Calculated properties

AM05 gives Ir$_{4}$NbSn$_{7}$ in No. 38 (mid pair) (remark: doubtful: it includes the strain energy of another functional's geometry) a binding energy E$_{b}$ of the defect pair (negative for attraction) of 0.190 eV.
r²SCAN-L gives a neutral S interstitial in TaSn4S7Se3 in P3m1 (45-atom cell) an electronic density of states near the Fermi level (within about 0.4 eV) of 0.170 states/eV per atom.
v2-sregTM gives ErSF in No. 129 (remark: not the ground state) an electronic density of states near the Fermi level (within about 0.2 eV) of 1.652 states/eV per atom, a spin polarisation near the Fermi level of -94.57 % and a maximum site-projected spin moment of 2.842 μ_B.
BEEF-vdW gives BaMgAu$_{2}$Ga in No. 119 (remark: doubtful: it includes the strain energy of another functional's geometry) a formation enthalpy of -0.59 eV/atom.